DFT results

With HSE06 on r²SCAN+rVV10 geometries, we obtain for a free-standing (001) slab of polar orthorhombic (Pca21) HfO2 with 6 cation layers (polar axis ∥ c, 2 × (F⁻ added at the P+ face, O → F at the P− face)/26 Å², faces defined by as-cut P) (remark: not checked against measurements; the film left that phase as it relaxed, and what it became depends on the search; rough, as the bare film leaves this phase) an energy change from the bare film (per pair of charges put on the faces, taking up HF and giving off H2O, negative if favorable) of -2.677 eV.
With LDA on r²SCAN+rVV10 geometries, we obtain for a free-standing (011) slab of polar orthorhombic (Pca21) Hf0.5Zr0.5O2 with 8 cation layers (c as the polar axis, Hf layers alternating with Zr layers, 37 Å² surface cell with 2 H⁺ bound to the negative side and 2 OH⁻ to the positive side) (remark: not checked against measurements; includes the effect of the field from its faces' net charge; rough, as the bare film leaves this phase) an energy change from the bare film (per pair of charges put on the faces, taking up H2O, negative if favorable) of -1.290 eV.
Calculations on a free-standing (001) slab of polar orthorhombic (Pca21) ZrO2 with 6 cation layers (1×2 slab, polar c axis, OH⁻ and H⁺ adsorbed on the positive and negative faces respectively, 1 of each per 53 Å² cell) with LDA on r²SCAN+rVV10 geometries (remark: not checked against measurements; includes the effect of the field from its faces' net charge; rough, as the bare film leaves this phase) yield an energy change from the bare film (per pair of charges put on the faces, taking up H2O, negative if favorable) of -2.440 eV.